Calculated properties

Ga8 Ni3 Pd2 in Cmmm was studied in DFT-r2SCAN, where its bandwidth of hyperbolic dispersion equals 0.00 eV and its average interband ε₂ between 800 and 2500 nm equals 37.
Within DFT-r2SCAN, Bi1 Ga1 Mg2 in P4/mmm is found to have a bandwidth of hyperbolic dispersion of 0.00 eV and an average interband ε₂ between 800 and 2500 nm of 44.
Within DFT-r2SCAN, Ag3 Ga1 In2 in Cmcm is found to have a bandwidth of hyperbolic dispersion of 0.00 eV and an average interband ε₂ between 800 and 2500 nm of 40.
Within DFT-r2SCAN, Co2 In1 Np2 in P4/mbm is found to have a bandwidth of hyperbolic dispersion of 0.00 eV and an average interband ε₂ between 800 and 2500 nm of 49.
La2IrZn16 in R3m was studied in DFT-r2SCAN, where its bandwidth of hyperbolic dispersion equals 0.00 eV and its average interband ε₂ between 800 and 2500 nm equals 57.
Within DFT-r2SCAN, Cu6 Ga6 La1 in Immm is found to have a bandwidth of hyperbolic dispersion of 0.00 eV and an average interband ε₂ between 800 and 2500 nm of 37.
Within DFT-r2SCAN, YRuRh2Ga4 in R-3m is found to have a bandwidth of hyperbolic dispersion of 0.00 eV and an average interband ε₂ between 800 and 2500 nm of 25.
Within DFT-r2SCAN, ScPtIn5 in P4/mmm is found to have a bandwidth of hyperbolic dispersion of 0.00 eV and an average interband ε₂ between 800 and 2500 nm of 32.